crystal  space group  method  result
Sc$_{2}$GeS  R$\bar{3}$m, No. 166  r2SCAN meta-GGA  mean Sc Bader volume 11.2 Å³; mean Ge Bader volume 29.3 Å³; mean S Bader volume 26.3 Å³
RhMn$_{3}$  Immm, No. 71  r2SCAN meta-GGA  mean Mn Bader volume 12.3 Å³; mean Rh Bader volume 19.1 Å³
Zn$_{2}$NiMn  Fm$\bar{3}$m, No. 225  r2SCAN meta-GGA  mean Mn Bader volume 11.8 Å³; mean Ni Bader volume 13.4 Å³; mean Zn Bader volume 12.8 Å³
Al$_{3}$Pd$_{2}$Sc  P6/mmm, No. 191  r2SCAN meta-GGA  mean Sc Bader volume 12.4 Å³; mean Pd Bader volume 27.0 Å³; mean Al Bader volume 11.0 Å³
C$_{2}$H$_{8}$BrN  C2/c, No. 15  r²SCAN+rVV10  mean C Bader volume 9.5 Å³; mean H Bader volume 5.6 Å³; mean N Bader volume 11.4 Å³; mean Br Bader volume 44.8 Å³
AuPt$_{2}$Mn  I4/mmm, No. 139  r2SCAN meta-GGA  mean Mn Bader volume 10.1 Å³; mean Pt Bader volume 17.7 Å³; mean Au Bader volume 17.0 Å³
Co$_{2}$Ho$_{3}$Ge$_{4}$  C2/m, No. 12  r2SCAN meta-GGA  mean Ho Bader volume 16.3 Å³; mean Co Bader volume 14.5 Å³; mean Ge Bader volume 22.0 Å³
TlBa3IrO6  R-3c  r2SCAN meta-GGA  mean Tl Bader volume 19.9 Å³; mean Ba Bader volume 23.0 Å³; mean Ir Bader volume 12.6 Å³; mean O Bader volume 13.2 Å³